First-principles data

formula & case & theory & remark & thermochemical threshold energy at 0 K [eV] \\
\hline
the gas-phase dissociative ionization e⁻ + SeMe(NHtBu) → Se(NHtBu)⁺ + CH3 + 2 e⁻ & - & ωB97M-V//ωB97X-D3(BJ) & not checked against measurements & 10.04 \\
gas-phase ion-pair formation e⁻ + Fe(C2Me2)(CO)4 → Fe(C2Me2)(CO)3⁻ + CO⁺ + e⁻ & C2Me2: 2-butyne & PBE0-D3(BJ)//ωB97X-D3(BJ) & not checked against measurements; the double hybrid and the other functionals disagree & 13.17 \\